Simulation summary

r2SCAN+rVV10 with HSE06 band edges run on C2/m Ga2O3(100) on I41/amd ZrSiO4(110) finished: valence offset (film less substrate) = 1.11 eV, conduction offset (film less substrate) = -1.21 eV
HSE06 with spin-orbit coupling where it matters, over all directions run on Mg3Zn2In5N5S5 (space group Pmc21), carriers: electrons finished: electron effective mass = 0.23 m_e
r2SCAN+rVV10 run on tetragonal MnIr(110) with a cubic Ir(110) overlayer, lattice match 3 finished: work of separation = 5.10 J/m², shortest distance across = 2.28 Å, contact potential = 0.228 eV
an estimate of the branch point (r2SCAN) run on Mg2ZnSeS2 (space group Cmc21) finished: height of the branch point above the valence-band top = 2.03 eV
r2SCAN+rVV10 run on monolayer WSe2 on Al(100) finished: unrelaxed work of separation = 0.376 J/m², spacing = 3.35 Å, work function of the contact = 4.37 eV, change of vacuum level on adding the sheet = -0.0293 eV
r2SCAN+rVV10 with HSE06 band edges run on Fd-3m LaPt2(110) on R-3m B6O(01-12), fit 2 (remark: this method failed a lab check: a barrier's change between two metals on one substrate) finished: electron barrier = 1.41 eV, hole barrier = 1.39 eV
r2SCAN+rVV10 with HSE06 band edges run on cubic BaF2(110) deposited on β-SiB3(010) finished: valence offset (film less substrate) = -5.16 eV, conduction offset (film less substrate) = 1.49 eV
r2SCAN+rVV10 run on bilayer NbS2Cl2 finished: normal stiffness = 46.8 GPa/nm, shear stiffness = 11.8 GPa/nm, gap between the layers' outermost nuclei = 2.19 Å